Simulation summary

At the DFT (PBE) level, Ta2NbC3 (space group C2/m, no. 12) shows a mean density of states in a window of roughly ±0.4 eV centred on E_F of 0.328 states/eV per atom.